Al15Ge16SbO48 (space group P312) was studied in DFT (r2SCAN), where its net magnetic moment equals 0.0 μB/atom.
YTaN2 (space group Pnma) was studied in DFT (PBEsol), where its net magnetic moment equals 0.0 μB/atom.
Within DFT (r2SCAN), Y8WNi8Bi7 (space group F-43m) (remark: the magnetic order is undecided) is found to have a net magnetic moment of 0.0 μB/atom.
CdAsP (space group I212121) was studied in r2SCANh, where its net magnetic moment equals 0.0 μB/atom.
Within DFT (r2SCAN), Zr3Al2N (space group P4_132) (remark: the magnetic order is undecided) is found to have a net magnetic moment of 0.1 μB/atom.
Within HSEsol, La11Au12AlBi16 (space group P1) is found to have a net magnetic moment of 0.0 μB/atom.
TcCo2Ga8 (space group Cmmm) was studied in DFT (r2SCAN) (remark: the magnetic order is undecided), where its net magnetic moment equals 0.1 μB/atom.
Within DFT (r2SCAN), Tb2Pt9Ge3 (space group C2/c) (remark: 4f moments left out) is found to have a net magnetic moment of 0.0 μB/atom.
NbIrGe (space group Pnma) was studied in DFT (r2SCAN), where its net magnetic moment equals 0.0 μB/atom.
Within DFT (r2SCAN), Nd2Nb3Si4 (space group P2_1/c) (remark: 4f moments left out) is found to have a net magnetic moment of 0.0 μB/atom.
V3Mn3Si2 (space group R32) was studied in DFT (r2SCAN), where its net magnetic moment equals 0.3 μB/atom.
Mg15HgZn16S32 (space group I-4m2) was studied in r2SCANh, where its net magnetic moment equals 0.0 μB/atom.
Within DFT (r2SCAN), SrPd3O4 (space group Pm-3n) is found to have a net magnetic moment of 0.0 μB/atom.
Within DFT (r2SCAN), GdBiTe3 (space group R3m) is found to have a net magnetic moment of 0.0 μB/atom.
Within MS2, L12 ScAl3 (space group Pm-3m) is found to have a net magnetic moment of 0.0 μB/atom.
Within DFT (r2SCAN), 6H-SrMnO3 (space group P63/mmc) is found to have a net magnetic moment of 0.0 μB/atom.